First-principles data

Formula & Case & Method & Remark & Orders of magnitude in uptake-rate ratio, TiN(100) over Al$_2$O$_3$, at 150 °C & Orders of magnitude in uptake-rate ratio, TiN(100) over Al$_2$O$_3$, at 250 °C & Orders of magnitude in uptake-rate ratio, TiN(100) over Al$_2$O$_3$, at 350 °C \\
\hline
clean TiN(100) versus amorphous Al$_2$O$_3$ with a surface OH density of 7.2 per nm² & initial uptake of tetrakis(dimethylamido)molybdenum with no inhibitor, under 10 Pa of precursor & transition-state theory on rev-vdW-DF2//r²SCAN+rVV10 (no better than guessing on published processes) & this method missed its lab check on sticking probabilities; first steps on ideal surfaces, not a film's selectivity; one patch of a glass that a learned potential made; the slab has a lower form; this approach missed its lab check on selectivity; uptake on TiN(100) may be too high & 0.0 & 0.6 & 1.9 \\